First-principles data

Formula, System, Method, Remark, C_Q (e²qQ/h) of ¹⁷O [MHz]
InGaZnO4 in a low-density amorphous state at 4.75 g/cm³, "O atom (bonded to 2 In, 1 Ga and 1 Zn at 1.94 to 2.27 Å), pristine, quenched model 7", r²SCAN with semicore states, "such values missed their lab check; a learned potential made the glass; the sign means little, as η is near 1", 2.53